PBEsol run on BaCu2Se2 (Pnma), +2.4% biaxial strain in the (001) plane, other dimensions held finished: mean electron mass = 0.11 m_e
r2SCAN+D3(BJ) run on C3HClTe3 (P2_1/c, #14) finished: mean electron mass = 1.37 m_e
r2SCAN+D3(BJ) run on WSSe (P3m1), +0.75% biaxial strain in the (0001) plane finished: mean electron mass = 0.40 m_e
PBEsol run on layered lithium chromite, +1.6% [0001] uniaxial strain (remark: not the ground state) finished: mean electron mass = 1.17 m_e